- YScN2 (space group C2/m): PET-OMat-S (machine-learned potential) (remark: without LO-TO splitting) highest Γ-point phonon frequency 594 cm-1